* Nb14S5 in Pnma: r2SCAN meta-GGA theoretical band gap 0.00 eV
* Al2Te2S in Cc: HSE06 hybrid DFT theoretical band gap 3.22 eV